First-principles data

1. Zn4SeS3 (P-43m), interstitial Pt, an ordered alloy: HSE06 hybrid DFT shortest Pt–S bond length, q = +2 2.44 Å, shortest Pt–S bond length, q = +1 2.23 Å, shortest Pt–S bond length, q = 0 2.28 Å